A neutral S self-interstitial in ZrMoS₄ (zirconium molybdenum sulfide) (space group P-3m1, no. 164) (pure-element reservoirs, 48-atom supercell) was studied in MS1 (remark: doubtful: it includes the strain energy of another functional's geometry), where its formation enthalpy equals 2.08 eV. A neutral Si vacancy (5-fold site) in ZrPd2Si2 (space group Cmc21) (30-atom cell, from the pure elements) was studied in HSE06 (remark: doubtful: it includes the strain energy of another functional's geometry), where its formation enthalpy equals 2.22 eV. Within HSE06, neutral interstitial O in intermetallic MnSn₄ (space group Fmmm, no. 69) (in the manganese-rich limit, using a cell of 30 atoms) (remark: doubtful: it includes the strain energy of another functional's geometry) is found to have a formation enthalpy of -0.89 eV. Within r2SCAN, a neutral Te vacancy (site 1 of 6) in MgCdZn4Te6 (space group P3m1) (48-atom cell, from the pure elements) is found to have a formation enthalpy of 2.55 eV.